{"formula": "wurtzite AlN alloyed with Sc at 12.5% of the cation sites", "case": "zero pressure, one Al42Sc6N48 SQS", "xc": "r2SCAN+rVV10", "a-axis length [Å]": 3.160, "cell length c [Å]": 4.995}
{"formula": "the gas-phase dissociative electron attachment e⁻ + RuF(OH) → Ru(OH)⁻ + F", "xc": "ωB97M-V//ωB97X-D3(BJ)", "remark": "not checked against measurements; a ground state's spin is unsure", "thermodynamic threshold (T = 0 K) [eV]": 4.20}
{"formula": "W5/Cu(100)", "case": "not reacted with the substrate", "xc": "RPBE", "remark": "the same calculation in r2SCAN+rVV10 missed its lab check; rests on an intact structure that is metastable against reacting with the surface", "energy of the heaped or upright form less the flat-lying form [eV]": -1.17}
{"formula": "unsupported 3-cation-layer (001) slab cleaved from ferroelectric o-Hf0.5Zr0.5O2 (Pca21)", "case": "adsorbate-free, polar along c, Hf and Zr ordered in alternate layers", "xc": "r2SCAN on r2SCAN+rVV10 geometries", "remark": "not checked against measurements; it may have no barrier to the lower form; only metastable", "vacuum level difference between the polar faces (positive minus negative) [eV]": -2.40}
{"formula": "cubic rocksalt (B1) GaN with calcium and tantalum substituting 4.17% and 2.08% of the cations, respectively", "case": "zero pressure, one Ga45Ca2TaN48 SQS", "xc": "r2SCAN+rVV10", "remark": "not checked against measurements", "a-axis length [Å]": 4.247}
{"formula": "unsupported 8-cation-layer (110) slab cleaved from ferroelectric o-HfO2 (Pca21)", "case": "polarization axis c, +1.5% applied biaxial strain, adsorbate-free", "xc": "r2SCAN+rVV10", "remark": "not checked against measurements", "effective CN in cation plane 1, numbered from the surface inward and averaged over both faces": 5.2, "effective CN in cation plane 2, numbered from the surface inward and averaged over both faces": 6.6, "effective CN in cation plane 3, numbered from the surface inward and averaged over both faces": 6.8, "effective CN in cation plane 4, numbered from the surface inward and averaged over both faces": 6.8}
{"formula": "OH/H-terminated Si(100)-(2×1) (one of each per dimer, all OH on the same side of the dimer row)", "case": "MoO2Cl2 adsorbed on a full inhibitor layer of (dimethylamino)trimethylsilane (bound by SiMe3(NMe2) + H* → SiC3H9* + C2H7N; 3.4 per nm²), less one molecule per cell,, in-plane cell area 1.18 nm²", "xc": "transition-state theory on HSE06-D3(BJ)//r2SCAN+rVV10", "remark": "not checked against measurements; with estimated vibrations", "k_B T² d ln k_des/dT for molecular desorption at 400 °C [eV]": 0.91, "log10 of the first-order rate constant for molecular desorption in s⁻¹ at 250 °C": 9.3, "log10 of the first-order rate constant for molecular desorption in s⁻¹ at 400 °C": 11.2, "log10 of the first-order rate constant for molecular desorption in s⁻¹ at 550 °C": 12.5}
{"formula": "bare Mo(110) slab", "case": "As atom (bonded to 3 H, and to Mo of the surface) of intact adsorbed AsH3, coverage 0.89 × 10¹⁴ cm⁻²", "xc": "RPBE ΔSCF on r2SCAN+rVV10 geometries", "remark": "its lab check passed, but had no case like this; its calibration, in a metal, may not carry over; at best metastable, as a reacted form is lower", "Fermi-referenced As 3d5/2 XPS binding energy calibrated to a single measured peak [eV]": 42.46}
{"formula": "two-atom system of uncharged I and Hg in free space", "case": "lowest state found, head-on (180° c.m. scattering), c.m. energies", "xc": "scalar-relativistic r2SCAN", "remark": "not checked against measurements", "r_min at 1 eV [Å]": 2.205, "r_min at 3 eV [Å]": 2.061, "r_min at 10 eV [Å]": 1.832, "r_min at 30 eV [Å]": 1.581, "r_min at 100 eV [Å]": 1.293, "r_min at 300 eV [Å]": 1.042}
{"formula": "two-atom system of uncharged Ba and Hg in free space", "case": "lowest-energy state found, classical scattering from the repulsive branch, as a function of c.m. collision energy", "xc": "scalar-relativistic CCSD(T)", "remark": "not checked against measurements", "diffusion cross-section Q⁽¹⁾ at E = 100 eV [Å²]": 6.13, "diffusion cross-section Q⁽¹⁾ at E = 300 eV [Å²]": 3.99}
{"formula": "gaseous Pt(CO)3(PH3)", "case": "name: tricarbonyl(phosphine)platinum", "xc": "ωB97X-D3(BJ)", "vibrational zero-point energy [eV]": 1.399}
{"formula": "intermediate of the gas-phase ligand exchange Mo(CH2CHCH2)Cp(CO)2 + AlH3 → MoHCp(CO)2 + AlH2(CH2CHCH2)", "case": "on the singlet surface, new bonds made with the old ones still present", "xc": "r2SCAN-D4//ωB97X-D3(BJ)", "remark": "not checked against measurements", "ΔH(298 K) relative to separated reactants [kJ mol⁻¹]": -54.7}
{"formula": "In-Zn-O in the amorphous phase (In:Zn at. ratio 1:5)", "case": "O atom (bonded to 1 In and 3 Zn; 3.66 Å from the defect) at an O vacancy (charge +2; the missing O was bonded to 3 In and 2 Zn; nearest metals In at 2.5 Å, In at 2.5 Å, Zn at 2.5 Å, In at 2.6 Å and Zn at 2.7 Å)", "xc": "DFT (r2SCAN)", "remark": "such values missed their lab check; a learned potential made the glass", "¹⁷O quadrupole coupling constant (C_Q) [MHz]": 2.36, "quadrupolar asymmetry": 0.75}
{"formula": "La7Ni16", "sg": "I-42m", "case": "cell and coordinates from the r²SCAN meta-GGA", "xc": "LAK + Boltzmann transport with a constant mean free path", "remark": "not checked against measurements", "orbital contribution to the transverse MR ratio (3-axis avg., B·λ = 100 T·nm) [%]": 3.9, "orbital contribution to the transverse MR ratio (3-axis avg., B·λ = 1000 T·nm) [%]": 97, "orbital magnetoresistance with field parallel to current (average of three axes, B times mean free path = 100 T nm) [%]": 2.0, "orbital magnetoresistance with field parallel to current (average of three axes, B times mean free path = 1000 T nm) [%]": 37}
{"formula": "Al0.25Ga0.75N grown pseudomorphically on GaN(0001)", "case": "IF2, GaN(000-1) N-face/Al0.25Ga0.75N", "xc": "DFT (r2SCAN)", "remark": "the alloy is an ordered stand-in; the same calculation in HSE06 missed its lab check", "valence band offset (VBM of GaN less that of Al0.25Ga0.75N) [eV]": 0.21}
{"formula": "gas-phase reaction Al(C2H5)F2 → AlHF2 + C2H4", "xc": "transition-state theory on ωB97M-V//PBE0-D3(BJ) with Lindemann falloff", "remark": "this method missed its lab check on main-group rates", "base-10 logarithm of the reaction rate constant in s⁻¹ at 300 °C in N2 at 100 Pa": -3.0}
{"formula": "amorphous phase of InGaZnO4 (270 K/ps quench)", "case": "Ga atom (neighbours O at 1.79, 1.85 and 1.88 Å; H at 1.58 Å; nearest metal Zn at 2.93 Å; 1.58 Å from the defect) at an O vacancy holding one H (charge -1; as H on metal; the missing O was bonded to 2 In and 2 Ga; nearest metals Ga at 2.1 Å, In at 2.4 Å, Ga at 2.4 Å, In at 2.8 Å and In at 3.2 Å)", "xc": "r2SCAN ΔSCF", "remark": "not checked against measurements; a learned potential made the glass; it may ionize in a larger cell; metals trap two of the electrons, and in HSE06 such forms are almost never as stable as charge +1; includes a lasting rearrangement of the glass; without the cell's charged background, about 0.2 eV higher per unit of positive charge", "core-electron binding energy shift ΔCEBE of Ga 2p from the Ga mean in the defect-free film [eV]": -0.75}
{"formula": "C", "sg": "Fd-3m", "case": "substitutional technetium atom (Tc_C), most favourable atomic arrangement for each defect charge", "xc": "hybrid DFT (HSE06)", "(+1/0) charge transition level above the VBM at -1.5% hydrostatic volume change [eV]": 1.187, "(+1/0) charge transition level above the VBM at +1.5% hydrostatic volume change [eV]": 1.193, "(+1/0) transition level above the valence band maximum under -2% biaxial (001) in-plane strain, for the lowest-energy orientation [eV]": 0.942, "(+1/0) transition level above the valence band maximum under +2% biaxial (001) in-plane strain, for the lowest-energy orientation [eV]": 0.897, "(+1/0) charge transition level above the VBM at -1% strain under uniaxial stress along [110], most favorable defect orientation [eV]": 1.112, "(+1/0) charge transition level above the VBM at +1% strain under uniaxial stress along [110], most favorable defect orientation [eV]": 1.120}
{"formula": "the gas-phase silylation Pt(CH3)3Cp + SiH4 → Pt(SiH3)(CH3)3 + CpH", "xc": "ωB97X-D3(BJ)", "H-C bond length in the second product (bond formed by the reaction) [Å]": 1.11, "Mayer bond order (MBO) of the newly formed H–C bond in the second product": 0.92}
{"formula": "half-Heusler MgNiSb", "sg": "F-43m", "xc": "r2SCAN with spin–orbit coupling", "remark": "not checked against measurements", "spin-summed Fermi surface area [Å⁻²]": 28.5, "v_F (Fermi-surface average) [×10⁵ m/s]": 7.26, "N(E_F) [states/(eV atom)]": 0.473}
{"formula": "the reaction NHN* → N2* + H* on Hf/N-terminated HfN(100)", "xc": "rev-vdW-DF2", "remark": "this method missed its lab check; the program warned about an electronic state", "activation energy from the adsorbed reactant [eV]": 0.89}
{"formula": "CH3CCC(CH3)O on Co/Si-terminated CoSi2(110)", "xc": "r2SCAN+rVV10//rev-vdW-DF2", "remark": "the same calculation in rev-vdW-DF2 missed its lab check on binding energies", "harmonic-oscillator adsorption free energy at 10 Pa, 200 °C [eV]": -1.84, "harmonic-oscillator adsorption free energy at 10 Pa, 300 °C [eV]": -1.52, "harmonic-oscillator adsorption free energy at 10 Pa, 400 °C [eV]": -1.20}
{"formula": "wurtzite Al0.67Sc0.33N alloyed with Ga at 33.3% of the cation sites", "case": "zero pressure, one Sc16Al16Ga16N48 SQS", "xc": "DFT (r2SCAN)", "a-axis length [Å]": 3.282, "cell length c [Å]": 5.120}
{"formula": "gas-phase dissociative ionization e⁻ + SiBr(OMe) → Si(OMe) + Br⁺ + 2 e⁻", "xc": "r2SCAN-D4//ωB97X-D3(BJ)", "remark": "not checked against measurements", "thermodynamic threshold (T = 0 K) [eV]": 15.79}